harmonic transition-state theory on optB88-vdW//rev-vdW-DF2 run on the reaction Ru(EtCp)(dmpd)* + O* → Ru(dmpd)* + cyclo[C(CH2CH3)(O)CHCHCHCH]* on Ru(10-15) precovered with 5.9 O per nm², 1.69 nm² cell, dmpd: 2,4-dimethylpentadienyl (remark: the same calculation in rev-vdW-DF2 missed its lab check on clean surfaces' barriers; the layer rearranges into a higher form than its reference, and a lower one may exist; the barrier may be far too high, as the path may not begin at the reactant's lowest pose; the search may have missed a lower arrangement of the layer; the barrier may be too low, as DFT didn't follow the whole path; DFT didn't follow the whole path; the saddle is mainly another motion than the bond's breaking; may be too fast, as any rise to the separated fragments isn't counted) finished: log10(k_f/s⁻¹) at 200 °C, per site at unit coverages = -23.1, log10(k_f/s⁻¹) at 300 °C, per site at unit coverages = -16.9, log10(k_f/s⁻¹) at 400 °C, per site at unit coverages = -12.5